Computed values

compound  space group  method  result
potassium copper phosphate (KCuPO₄)  No. 61  r²SCAN  energy offset ΔE to the next same-spin valence band 0.00 eV
FeAl2O4  P1  r2SCAN+U  electron effective mass along the a axis 4.4 mₑ; effective electron mass at 14° to the b* axis 8.7 mₑ; m_e* at 13° from the ab-plane normal 9.8 mₑ